First-principles data

crystal, space group, functional, shear modulus G [GPa], elastic modulus (E) [GPa], observed
ScBeB4, "Cmmm, no. 65", r2SCAN meta-GGA, 160, 377, -
cobalt(II) sulfide, "F-43m, no. 216", r2SCAN meta-GGA, 37, 93, -
Y4MnGa12, Im-3m, r2SCAN meta-GGA, 55, 134, -
V3BN, "Cmcm, no. 63", r2SCAN meta-GGA, 183, 452, -
Ca2TcC2, "Pnma, no. 62", DFT (PBEsol), 38, 94, -
V2Mo, "P-3m1, no. 164", r2SCAN meta-GGA, 64, 175, -
V2SiAs, "P-6m2, no. 187", r2SCAN meta-GGA, 72, 178, -
ZrNbC2, "P4/mmm, no. 123", r2SCAN meta-GGA, 197, 475, "Zr0.5Nb0.5C (alloy, Fm-3m): Young's modulus 451 GPa (before irradiation)"
V6SiC3, "P21/m, no. 11", r2SCAN meta-GGA, 123, 315, -
Rb3Li4Mg4H5F10, "Amm2, no. 38", r2SCAN+rVV10, 46, 109, -
As2Te2Se, "P21/c, no. 14", r2SCAN+rVV10, 15, 35, -
Tm3O4F, "C2/m, no. 12", r2SCAN meta-GGA, 69, 179, -
KNbS2, "P-6m2, no. 187", r2SCAN+rVV10, 51, 126, -
antimony telluroiodide, "Pnma, no. 62", r2SCAN+D4, 8, 21, -
AgPbBi3Te3, "Pm-3m, no. 221", r2SCAN+rVV10, 23, 61, -
BaRh3Ga2, "P6/mmm, no. 191", r2SCAN meta-GGA, 62, 159, -